diffusion of the interstitial B in bulk CsCl-type NiAl / r2SCAN (remark: not checked against measurements) / migration barrier: 0.26 eV
Ta5N6 (P63/mcm), interstitial Nb (Nb(i)) diffusion / PBEsol on r²SCAN geometries (remark: not checked against measurements; may be a little too low, as the path may rely on the cell's periodic images) / migration barrier (within the (001) plane): 4.44 eV / upper bound on the migration barrier (in all three dimensions): 6.79 eV / solution energy at the highest saddle (against bulk Nb): 5.57 eV
MoN (Pnma), Ga migration by the vacancy mechanism, on Mo's site, paired with a vacancy of Mo, axes b < c < a / optB86b-vdW on r²SCAN geometries (remark: not checked against measurements; the perfect host can distort, which makes this less sure; a structure wasn't relaxed in its final electronic state; activation energies built on it missed their lab check) / migration barrier (within the (100) plane): 3.31 eV / upper bound on the migration barrier (in all three dimensions): 3.61 eV / top of the highest hop in which the guest moves (above the lowest guest-vacancy pair): 0.99 eV
NbN (niobium mononitride) (P-6m2), Pt diffusion via vacancies, on the Nb sublattice, in a pair with one Nb vacancy / PBEsol on r²SCAN geometries (remark: not checked against measurements; activation energies built on it missed their lab check) / migration barrier (within the (001) plane): 3.23 eV / upper bound on the migration barrier (in all three dimensions): 3.81 eV / top of the highest hop in which the guest moves (above the lowest guest-vacancy pair): 2.79 eV
ZrSi2 (zirconium disilicide) (Cmcm), interstitial Ir (Ir(i)) diffusion, unit cell chosen so that c < a < b / PBEsol on r²SCAN geometries (remark: not checked against measurements) / migration barrier (along [100]): 3.15 eV / upper bound on the migration barrier (within the (010) plane): 3.27 eV / upper bound on the migration barrier (in all three dimensions): 6.03 eV / solution energy at the highest saddle (against bulk Ir): 2.30 eV
diffusion of the pair of substitutional Sb and a vacancy on Si sites along the coherent interface of C54 TiSi2(001) with O-terminated α-quartz SiO2(0001), matched at 1:1 surface cells, rotated by 0.1°, SiO2 strained by -2.9% and -3.4%, with a the shortest axis and c the longest / RPBE (remark: the same calculation in r2SCAN missed its lab check; an idealized interface) / migration barrier (along [110]): 2.23 eV / migration barrier (in the plane, perpendicular to [110]): 2.23 eV / migration barrier in the easiest direction minus the bulk's: 1.33 eV / migration barrier in the easiest direction minus the bulk's, plus the segregation energy: -1.38 eV
MoP (P-6m2), Rh migration by the vacancy mechanism, on P's site, paired with a vacancy of P / optB86b-vdW on r²SCAN geometries (remark: not checked against measurements; an upper bound; activation energies built on it missed their lab check) / migration barrier (within the (001) plane): 1.92 eV / upper bound on the migration barrier (in all three dimensions): 3.45 eV / top of the highest hop in which the guest moves (above the lowest guest-vacancy pair): 1.23 eV
diffusion of the pair of substitutional C and a vacancy on Si sites along the Σ5 (310)[001] symmetric tilt grain boundary in fluorite CoSi2 / PBEsol (remark: not checked against measurements; a path might leave an antisite behind; not relaxed in its magnetic state; a lower path may exist) / migration barrier (along [001]): 2.04 eV / migration barrier in the easiest direction minus the bulk's: 0.67 eV / migration barrier in the easiest direction minus the bulk's, plus the segregation energy: -1.93 eV